lithium aluminum disulfide (No. 115) was studied in r²SCAN+rVV10, where its total magnetic moment per atom equals 0.00 Bohr magnetons per atom.
Within DFT (r2SCAN), Sc2Ta2AlC2Cl (P63/mmc) is found to have a total magnetic moment per atom of 0.00 Bohr magnetons per atom.
Nb6O (No. 2) was studied in DFT (r2SCAN), where its total magnetic moment per atom equals 0.00 Bohr magnetons per atom.
BaCa(CO3)2 (P21/m) was studied in DFT (r2SCAN), where its total magnetic moment per atom equals 0.00 Bohr magnetons per atom.
Within DFT (r2SCAN), GeSiH2Cl2 (No. 59) is found to have a total magnetic moment per atom of 0.00 Bohr magnetons per atom.
InAlCl4 (No. 52) was studied in hybrid DFT (HSE06), where its total magnetic moment per atom equals 0.00 Bohr magnetons per atom.
TaIrSn (No. 131) was studied in DFT (r2SCAN), where its total magnetic moment per atom equals 0.00 Bohr magnetons per atom.
Within DFT (r2SCAN), ytterbium (No. 225) is found to have a total magnetic moment per atom of 0.00 Bohr magnetons per atom.
Within DFT-PBEsol, HfGaGe (Cmcm) is found to have a total magnetic moment per atom of 0.00 Bohr magnetons per atom.
Mn4Fe(OH)10F9·2H2O (No. 1) was studied in r²SCAN+rVV10, where its total magnetic moment per atom equals 0.12 Bohr magnetons per atom.
Within DFT (r2SCAN), Ni3Hg2Sn (No. 42) is found to have a total magnetic moment per atom of 0.00 Bohr magnetons per atom.
Within r²SCANh, K7SmIrTa7O24 (No. 1) (remark: 4f moments left out) is found to have a total magnetic moment per atom of 0.00 Bohr magnetons per atom.
Ba6La6RhPd24Zn8 (No. 221) was studied in DFT (r2SCAN), where its total magnetic moment per atom equals 0.00 Bohr magnetons per atom.
Within DFT (r2SCAN), Cu17GaP9 (No. 119) is found to have a total magnetic moment per atom of 0.00 Bohr magnetons per atom.
TaSi4N7 (No. 216) was studied in DFT (r2SCAN), where its total magnetic moment per atom equals 0.00 Bohr magnetons per atom.
Within DFT (r2SCAN), Ca4MgSn3 (No. 140) is found to have a total magnetic moment per atom of 0.00 Bohr magnetons per atom.
Within DFT (r2SCAN), Sc2NiAs (No. 26) is found to have a total magnetic moment per atom of 0.00 Bohr magnetons per atom.
Co4AgSb12 (Im-3) was studied in DFT (LDA), where its total magnetic moment per atom equals 0.00 Bohr magnetons per atom.
chromium diboride (No. 55) was studied in DFT (r2SCAN), where its total magnetic moment per atom equals 0.00 Bohr magnetons per atom.
Within DFT (r2SCAN), Ni5BeGe3 (No. 193) is found to have a total magnetic moment per atom of 0.00 Bohr magnetons per atom.
Within DFT (r2SCAN), Li6Mg2Cd3ZnTe6Br6 (No. 6) is found to have a total magnetic moment per atom of 0.00 Bohr magnetons per atom.
Within r²SCAN+rVV10, ThFe2P2 (No. 62) is found to have a total magnetic moment per atom of 0.00 Bohr magnetons per atom.
CaCdIn(OH)S3 (No. 166) was studied in HSE06+D3, where its total magnetic moment per atom equals 0.00 Bohr magnetons per atom.
C3F4 (No. 60) was studied in r²SCAN+rVV10, where its total magnetic moment per atom equals 0.00 Bohr magnetons per atom.
Within DFT (r2SCAN), Pt2Sc2O7 (C2/c) is found to have a total magnetic moment per atom of 0.00 Bohr magnetons per atom.
Ti29N35 (I4/m) was studied in DFT (r2SCAN), where its total magnetic moment per atom equals 0.00 Bohr magnetons per atom.
Within DFT (r2SCAN), Li2Sr2Mg2SiTeSe2 (P-3m1) is found to have a total magnetic moment per atom of 0.00 Bohr magnetons per atom.
Within DFT (r2SCAN), Na3Ge3SbSi2O14 (No. 150) is found to have a total magnetic moment per atom of 0.00 Bohr magnetons per atom.
SnGe5 (No. 2) was studied in r²SCAN+rVV10, where its total magnetic moment per atom equals 0.00 Bohr magnetons per atom.
NbPdAs8 (No. 163) was studied in r²SCAN+rVV10, where its total magnetic moment per atom equals 0.07 Bohr magnetons per atom.
Lu17Ga18HfO53N (P3m1) was studied in DFT (r2SCAN), where its total magnetic moment per atom equals 0.00 Bohr magnetons per atom.
Within DFT (r2SCAN), LiSn2N3 (Cmc21) is found to have a total magnetic moment per atom of 0.00 Bohr magnetons per atom.